[HISS] interstitial O near the interface of amorphous HfO2 on amorphous In2O3, 1.0 Å into the amorphous In2O3 from interface 1, bonded to 1 Hf + 2 In at charge +2, bonded to 2 Hf + 2 In at charge -2 (remark: one site in one model; the defect moves or rebonds away from this site; not converged with the cell's size; the same calculation in HSE06 missed its lab check): Fermi level above the amorphous In2O3 VBM at which charge states +2 and 0 have equal formation energy = 1.67 eV